DFT results

At the r2SCAN level, Mo1 Nb3 Ru2 in P4/mmm, tetragonal (uniaxial strain ∥ [001]: +1.5%, transverse dimensions constant) shows an optical reflectance for 589 nm light of 64.21 %, an optical constant n at 589 nm of 4.394, an absorption index k at 589 nm of 4.473, an optical constant n at 193 nm of 0.952 and an absorption index k at 193 nm of 3.093.
According to OFR2, Mn8 Re1 W3 in P3m1, trigonal has an optical reflectance for 589 nm light of 66.28 %, an optical constant n at 589 nm of 2.975, an absorption index k at 589 nm of 4.415, an optical constant n at 193 nm of 1.005 and an absorption index k at 193 nm of 2.729.
According to PBEsol, Ni1 Ta7 in I4/mmm, tetragonal (lattice fixed to that of V<sub>7</sub>Ni) has an optical reflectance for 589 nm light of 71.78 %, an optical constant n at 589 nm of 4.055, an absorption index k at 589 nm of 5.650, an optical constant n at 193 nm of 2.339 and an absorption index k at 193 nm of 2.700.
According to MS-B86bl, Al3 Zr2 in Fdd2, orthorhombic (under biaxial strain of -2% in the (001) plane) has an optical reflectance for 589 nm light of 51.45 %, an optical constant n at 589 nm of 3.528, an absorption index k at 589 nm of 2.927, an optical constant n at 193 nm of 1.547 and an absorption index k at 193 nm of 2.761.
According to PBEsol, AgSn in Cmmm has an optical reflectance for 589 nm light of 78.48 %, an optical constant n at 589 nm of 1.407, an optical constant n at 193 nm of 0.706 and an absorption index k at 193 nm of 1.598.
At the LC-ωPBE level, Cu2 Hg1 S1 Se3 Si1 in Cm, monoclinic shows an optical reflectance for 589 nm light of 15.01 %, an optical constant n at 589 nm of 2.265, an absorption index k at 589 nm of 0.000, an optical constant n at 193 nm of 2.935 and an absorption index k at 193 nm of 0.404.
At the r2SCAN level, Al2 Ni1 Sc1 in Cmcm, orthorhombic (uniaxial [100] strain of +1.2%) shows an optical reflectance for 589 nm light of 54.11 %, an optical constant n at 589 nm of 2.917, an absorption index k at 589 nm of 3.175, an optical constant n at 193 nm of 1.338 and an absorption index k at 193 nm of 2.421.
According to OFR2, Cu1 Ta1 in Pm-3m, cubic has an optical reflectance for 589 nm light of 55.24 %, an optical constant n at 589 nm of 3.073, an absorption index k at 589 nm of 3.297, an optical constant n at 193 nm of 1.613 and an absorption index k at 193 nm of 2.221.